First-principles data

With r²SCAN, we obtain for Nb$_3$VMn$_4$ in P4/mmm, tetragonal an E$_{form}$ of -0.01 eV per atom.